crystal  space group  system  theory  remark  result
bare a-Al2O3  -  In atom (bonded to 2 C, and to O of the surface) of intact adsorbed InMe3, adsorbed at an areal density of 0.90/nm²  HSE06 ΔSCF on r²SCAN+rVV10 geometries  its lab check passed, but had no case like this; one small patch, and a learned potential made the glass; partly dissociated, with a bond stretched by over 18%; its calibration, in a metal, may not carry over; at best metastable, as a reacted form is lower  In 3d5/2 binding energy (referenced to the vacuum level of the adsorbate-free surface, calibrated to one measured line) 450.97 eV
alpha-quartz SiO2  P3_221, No. 154  (Cu_i + Ge_Si) complex, charge +2, spin 1/2, about C1 symmetry, nucleus: O with 2 Si at 1.65 to 1.67 Å and 1 Cu at 2.24 Å, 2.24 Å from the atom with the most spin  DD-PBE0 on HSE06 geometries  the sign means little, as η is near 1  ¹⁷O quadrupolar coupling constant CQ -4.76 MHz
first transition state for aqueous cleavage of the Ga-O bond in Ga(OH)F(H2O)-OGa(OH)2(H2O), a cluster model of Ga2O3, by H2O2 with its O-O bond intact  -  3 further explicit waters, etchant at 1 mol/L, a path on which the metal first binds the new group; at this point: Ga-O forms  ωB97M-V/SMD//B3LYP-D4  -  Wiberg bond order between the central Ga and the leaving O 0.48; Wiberg bond index (WBI) for the incipient Ga–O bond 0.13
Si on Hf's site near the interface of monoclinic HfO2(001) on amorphous SiO2  -  interface 1, 3.9 Å deep in monoclinic HfO2, 7 bonds to O  hybrid DFT (HSE06)  one site in one model; shallow levels aren't counted; includes a wider rearrangement of the stack  favored charge state at EF = EV of monoclinic HfO2 2 e; stable charge state at EF = E_CBM of monoclinic HfO2 -2 e